formula; space group; case; experiment; functional; computed VBM–CBM gap [eV]
TaNbN2; Cm; -; -; r²SCAN; 0.00
YHF; F-43m; at 12 GPa; -; r²SCAN; 0.00
Ca3P2; P-3m1; +2% uniaxial strain along [11-20]; -; LDA; 0.61
ordered In0.5Ga0.5As; P3m1, trigonal; -; In0.5Ga0.5As (alloy): band gap 0.8 eV (polycrystal, 100 K, direct, n = 5e16 to 2.5e18 cm-3, photoconductivity); PBE0; 1.00